Calculated properties

[DD-RSH-CAM] zinc-blende GeSi [F-43m], Ce on Ge's site (remark: less sure for a partly filled d or f shell; not converged with the cell's size; not checked against measurements): transition level above valence band (+1/-1) = 0.45 eV, transition level below conduction band (+1/-1) = 0.56 eV
[r²SCAN] amorphous phase of In-Ga-Zn-O with 2:1:2 cation stoichiometry, Zn atom (bonded to 4 O; 3.73 Å from the defect) at an O vacancy holding one H (charge +1; as H on metal; the missing O was bonded to 3 In and 1 Ga; nearest metals Ga at 1.8 Å, In at 2.4 Å, In at 2.5 Å, In at 2.5 Å and Ga at 3.6 Å) (remark: such values missed their lab check; a learned potential made the glass): quadrupole coupling C_Q of ⁶⁷Zn = 18.4 MHz, field-gradient asymmetry η = 0.46
[ωB97M-V/SMD//B3LYP-D4] aqueous cleavage of the Sn-O bond of Sn(CH3)(OH)2-OSn(OH)2CH3 (a cluster model of a tin-oxo resist) by HF2⁻ with NH4⁺, 3 additional explicit water molecules, 1 M preassociated etchant, incoming ligand binds to the metal first (remark: this method missed its lab check; the metal has fewer neighbors than in many solids, so may react far more easily than its film; the metal may hold too few waters; ωB97M-V's barriers on metals are below measured ones; forms with a further bridge, which can be much lower, were left out): gas-phase electronic part of the Gibbs energy barrier at 25 °C = 76.8 kJ/mol, continuum solvation part of the Gibbs energy barrier at 25 °C = -31.0 kJ/mol, zero-point part of the Gibbs energy barrier at 25 °C = -3.2 kJ/mol, thermal enthalpy part of the Gibbs energy barrier at 25 °C = 0.1 kJ/mol, entropic (-TΔS) part of the Gibbs energy barrier at 25 °C = -2.2 kJ/mol
[transition-state theory on optB88-vdW//r2SCAN+rVV10] bare Ru(0001), reaction HfCl4 → HfCl3* + Cl* at a full inhibitor layer of aniline (bound by aniline → C6H6N* + ½ H2; 1.9 per nm²), 1.57 nm² cell, gas at 10 Pa (remark: not checked against measurements; the product can fall back, so it assumes a further step that takes 1 s; with estimated vibrations): log10 of the net rate per site in s⁻¹, ignoring competing reactions (150 °C) = 2.2, log10 of the net rate per site in s⁻¹, ignoring competing reactions (250 °C) = 1.9, log10 of the net rate per site in s⁻¹, ignoring competing reactions (350 °C) = 1.7
[scalar-relativistic r2SCAN] pair of neutral Lu and Os atoms in vacuum, lowest electronic state found, unrestricted calculation: net number of unpaired spins (0.6 Å apart) = 1, net number of unpaired spins (0.7 Å apart) = 1, net number of unpaired spins (0.8 Å apart) = 1, net number of unpaired spins (0.9 Å apart) = 1, net number of unpaired spins (1 Å apart) = 1, net number of unpaired spins (1.1 Å apart) = 1
[RPBE//rev-vdW-DF2] atomic titanium adsorbed as a layer on N/Ti-terminated TiN(100), supercell area of 1.07 nm² (remark: not checked against measurements): mean formation energy per adsorbate (0.9 per nm², against Ti(s)) = 2.40 eV, mean formation energy per adsorbate (11.2 per nm², against Ti(s)) = 0.21 eV
[r2SCAN + T-matrix and Boltzmann transport] wurtzite AlN, titanium at the aluminum position, q = +1, defect density 1×10²⁰ cm⁻³, without phonon-carrier scattering, orientational average (remark: this method missed its lab check on dopants that give free carriers; the defect's scattering is probably a little low): lattice thermal conductivity at 300 K (with only the defect's force-constant change) = 288 W/(m K)
[optB88-vdW//r2SCAN+rVV10] amorphous SiO2 with 4.1 OH/nm², reaction Ru(tmm)(CO)3 → Ru(tmm)(CO)2* + CO (Ru(tmm)(CO)3 = tricarbonyl(trimethylenemethane)ruthenium) at a full inhibitor layer of (tert-butyl)(dimethylamino)dimethylsilane (bound by SiMe2(tBu)(NMe2) + H* → SiC6H15* + C2H7N; 2.1 per nm²), less one molecule per cell,, surface cell area 1.45 nm² (remark: not checked against measurements; one patch of a glass that a learned potential made; the slab has a lower form): transition-state energy (relative to the separated reactants) = 0.84 eV, activation barrier (from the adsorbed state) = 1.72 eV, shift of the transition-state energy by the inhibitor (inhibited less uninhibited surface, each at its best site) = 0.13 eV, reaction energy (from the separated reactants to the adsorbed products) = 0.66 eV, reaction energy (from the separated reactants to the separated products) = 0.93 eV
[HSE06 on r2SCAN geometries] amorphous phase of In-Ga-Zn-O with 2:3:1 cation stoichiometry, O atom (neighbours Ga at 1.84 Å (which has 3 O), Ga at 1.89 Å (4 O), Ga at 2.04 Å (6 O); 2.95 Å from the defect) at an O vacancy holding one H (charge +1; as H on metal; the missing O was bonded to 1 In and 2 Ga; nearest metals Ga at 1.7 Å, In at 2.0 Å, Ga at 2.8 Å, Ga at 2.9 Å and Ga at 3.3 Å) (remark: such values missed their lab check; a learned potential made the glass): quadrupole coupling C_Q of ¹⁷O = 5.62 MHz, field-gradient asymmetry η = 0.27
[r2SCAN+rVV10] Pca2_1 Hf0.5Zr0.5O2 (101) slab in vacuum (8 cation layers), polar axis along c, alternating Hf/Zr layers, 1 OH⁻ added to the positive face and 1 H⁺ to the negative face per 1×2 cell (74 Å²) (remark: not checked against measurements; includes the effect of the field from its faces' net charge): excess stress per face along the cell's 5.04 Å edge (positive if tensile) = -1.14 N/m, excess stress per face perpendicular to the cell's 5.04 Å edge (positive if tensile) = 3.37 N/m, magnitude of the shear excess stress per face along the cell's 5.04 Å edge = 0.29 N/m
[PBEsol] Hf2SnC MAX phase [P63/mmc], r2SCAN structure: ballistic conductance per area (across the (0001) plane) = 0.382 ×10¹⁵ S/m², ballistic conductance per area (across the (10-10) plane) = 0.571 ×10¹⁵ S/m², ballistic conductance per area (across the (11-20) plane) = 0.576 ×10¹⁵ S/m², ballistic conductance per area (across the (10-11) plane) = 0.573 ×10¹⁵ S/m²
[RPBE//rev-vdW-DF2] Ni–I bond scission of NiI* to Ni* + I* over the Si termination of NiSi2(111): activation barrier from the adsorbed reactant = 0.50 eV